DFT results

With HSE06@PBE, we obtain for S [P3121] (+2.4% biaxial strain in the (11-20) plane) a calculated smallest direct gap of 2.751 eV. With HSE06@PBE, we obtain for barium tungsten oxide (BaWO4) [I41/amd] a calculated smallest direct gap of 6.280 eV. With HSEsol, we obtain for Y2GaAlO6 [P-6m2] (on the lattice of Sc2GaAlO6) a calculated smallest direct gap of 5.644 eV. With r²SCAN0, we obtain for Hf2TiO6 [Immm] (at 2 GPa) a calculated smallest direct gap of 4.333 eV.